DFT results

Formula & Symmetry & Case & observed & Theory & Result \\
\hline
K3Mn2P2F & I4/mmm & start: HSE06 & - & DFT (HSE06) & E_g (HSE06 starting point for G₀W₀) 1.14 eV \\
NiO(OH) & Pmn21 & - & NiO(OH) (phase not stated): formation enthalpy -1.014 eV/atom (298 K) & r2SCAN+rVV10 & ΔE_f -1.12 eV atom⁻¹ \\
AlBBaO4 & R3c & - & - & DFT (r2SCAN) & magnetization M 0.00 μ_B/atom \\
Be4N9V3Zn2 & P1 & - & - & r2SCAN+rVV10 & magnetization M 0.00 μ_B/atom \\